DFT results

Task: estimate the r²SCAN result for BiSc2O [P4/nmm, tetragonal].
Answer: net magnetic moment μ 0.00 μB/atom

Task: estimate the r²SCAN result for GdCu3Al2 [Cmmm].
Answer: net magnetic moment μ 0.00 μB/atom

Task: estimate the r²SCAN result for BaSrSiS4 [P21/c].
Answer: net magnetic moment μ 0.00 μB/atom

Task: estimate the r²SCAN result for Bi12Rh4Ca [Im-3, cubic].
Answer: net magnetic moment μ 0.00 μB/atom

Task: estimate the r²SCAN+rVV10 result for LuAl7Si16O40(O2)4 [P1].
Answer: net magnetic moment μ 0.00 μB/atom

Task: estimate the r²SCAN result for Y2Ge2O7 (yttrium pyrogermanate) [P21/c, monoclinic].
Answer: net magnetic moment μ 0.00 μB/atom

Q: What does r²SCAN+rVV10 give for BiAl2P [I-42d, tetragonal]?
A: The net magnetic moment μ is 0.00 μB/atom.

Task: estimate the r²SCAN result for MoCu16Ca7S16 [C2/m, monoclinic] (remark: the magnetic order is undecided).
Answer: net magnetic moment μ 0.10 μB/atom

Task: estimate the r²SCAN result for Ga3Zr5 [P63/mcm, hexagonal].
Answer: net magnetic moment μ 0.15 μB/atom

Q: What does HSE give for KNbO3 (potassium niobate) [R-3, rhombohedral]?
A: The net magnetic moment μ is 0.00 μB/atom.

Task: estimate the r²SCAN result for AgRuS2O8 [C2/m, monoclinic].
Answer: net magnetic moment μ 0.00 μB/atom

Q: What does r²SCAN give for Y2CaTe4 [P2/m, monoclinic]?
A: The net magnetic moment μ is 0.00 μB/atom.

Q: What does HSE give for Al2CS [P-3m1, trigonal]?
A: The net magnetic moment μ is 0.00 μB/atom.

Q: What does r²SCAN+U give for Nb8Co8CaSr15O48 [Cm, monoclinic]?
A: The net magnetic moment μ is 0.00 μB/atom.

Task: estimate the r²SCAN result for GaFeZnO4 [Imma, orthorhombic].
Answer: net magnetic moment μ 0.00 μB/atom

Q: What does r²SCAN+rVV10 give for IrPb15K8Cs8Cl48 [P1, triclinic] (remark: the magnetic order is undecided)?
A: The net magnetic moment μ is 0.01 μB/atom.

Q: What does r²SCAN give for NbSnO4 [Cm, monoclinic]?
A: The net magnetic moment μ is 0.00 μB/atom.

Task: estimate the HSE result for α-cristobalite silica [P41212, tetragonal].
Answer: net magnetic moment μ 0.00 μB/atom

Q: What does r²SCAN+rVV10 give for chalcopyrite copper gallium sulfide?
A: The net magnetic moment μ is 0.00 μB/atom.

Q: What does r²SCAN give for Y3GeN2 [C2/m, monoclinic]?
A: The net magnetic moment μ is 0.00 μB/atom.

Task: estimate the r²SCAN result for GaRu3Co [Cm, monoclinic].
Answer: net magnetic moment μ 0.11 μB/atom

Q: What does r²SCANh give for MoTi8La7Sb8O48 [P312, trigonal] (remark: the magnetic order is undecided)?
A: The net magnetic moment μ is 0.04 μB/atom.

Task: estimate the r²SCAN+rVV10 result for ErSb24As7S48 [Cm] (remark: 4f moments left out).
Answer: net magnetic moment μ 0.00 μB/atom

Task: estimate the r²SCAN result for ZnY2Ge3 [Pnma, orthorhombic].
Answer: net magnetic moment μ 0.00 μB/atom